Formula & Symmetry & System & Theory & Remark & Result \\
\hline
ditantalum silicide & #62 & - & MS-PBEl & - & density of states within about 0.4 eV of the Fermi energy 0.357 states/eV per atom \\
Zr4NiZn3 & P4/mmm & Hg substituting for Zn (site 2 of 2), 1 in 12 & vdW-DF2 & - & density of states within about 0.4 eV of the Fermi energy 0.846 states/eV per atom \\
VSnO2 & R-3m & Pb substituting for Sn, 14.3% Pb & optB86b-vdW+U & - & density of states within about 0.4 eV of the Fermi energy 0.121 states/eV per atom; DOS spin polarization near EF 8.19 %; total spin moment per cell 13.73 Bohr magnetons; largest local magnetic moment (spin contribution) 1.896 Bohr magnetons \\
Pd₄Ge & #65 & V_Pd⁰ (next to 2 Ge and 9 Pd), 30 atoms/cell & r2SCAN+SOC & - & density of states within about 0.4 eV of the Fermi energy 0.440 states/eV per atom \\
Ce₄Rh₁₂Si & #229 & - & HSE06 hybrid DFT & - & density of states within about 0.4 eV of the Fermi energy 0.666 states/eV per atom \\
Sr₅Bi₃ & #193 & Eu_Sr (14-fold site), 1 out of 20 & HSE06 hybrid DFT & doubtful: the cells may be in different spin or electronic states, so their differences needn't come from the stated change & density of states within about 0.4 eV of the Fermi energy 0.069 states/eV per atom \\
CaSc₂Pt₃ & #123 & Sr_Ca, 1 out of 4 & HSE06 hybrid DFT & - & density of states within about 0.4 eV of the Fermi energy 0.437 states/eV per atom \\
Ca2Pt4ZnSi3 & P-4m2 & neutral Pt vacancy (site 1 of 3), 40-atom cell & HSE06 hybrid DFT & - & density of states within about 0.4 eV of the Fermi energy 0.401 states/eV per atom \\
HfGa₂ & #65 & - & DFT (PBEsol) & - & density of states within about 0.4 eV of the Fermi energy 0.340 states/eV per atom \\
β-Ti₃Au & - & W_Au, x_W = 12.5% & optPBE-vdW & - & density of states within about 0.4 eV of the Fermi energy 1.290 states/eV per atom \\
Ca₂Pt₇ZnP₃ & #119 & - & DFT (PBEsol) & - & density of states within about 0.4 eV of the Fermi energy 0.325 states/eV per atom \\
Ge2MnSe4 & R-3m & Al substituting for Mn, 1 in 4 & r2SCAN meta-GGA & - & density of states within about 0.4 eV of the Fermi energy 0.305 states/eV per atom; DOS spin polarization near EF 34.34 %; total spin moment per cell 10.36 Bohr magnetons; largest local magnetic moment (spin contribution) 3.863 Bohr magnetons \\
discandium carbide & #164 & Co_Sc, 1 out of 18 & vdW-DF2 & - & density of states within about 0.4 eV of the Fermi energy 0.861 states/eV per atom \\
Bi2In2STe5 & P2/m & - & r2SCAN+rVV10 & - & density of states within about 0.4 eV of the Fermi energy 0.346 states/eV per atom \\
MgPt₇ & #225 & - & r2SCAN meta-GGA & - & density of states within about 0.4 eV of the Fermi energy 0.990 states/eV per atom \\
In₆Ga₂N₅As₃ & #156 & - & DFT (PBEsol) & - & density of states within about 0.4 eV of the Fermi energy 0.133 states/eV per atom \\